Computed values

* orthorhombic ordered Fe2Sb0.5As0.5 in Imma: DFT-PBEsol net magnetic moment μ 1.4 μB/atom
* tetragonal YMoGa in P4/nmm: r2SCAN+rVV10 net magnetic moment μ 0.2 μB/atom